Calculated properties

- amorphous HfO2 with 6.7 OH per nm², reaction [C6H4N3]* + Hf(NMe2)4 → NMe2* + [C6H4N3]Hf(NMe2)3* (Hf(NMe2)4 = tetrakis(dimethylamido)hafnium) at a full inhibitor layer of benzotriazole (bound by benzotriazole + OH* → C6H4N3* + H2O; 4.2 per nm²), 1.19 nm² cell: r2SCAN+rVV10 (remark: not checked against measurements; a product has no bond to the surface, and might desorb; one patch of a glass that a learned potential made) ΔEr for forming the adsorbed products from the non-interacting reactants -0.57 eV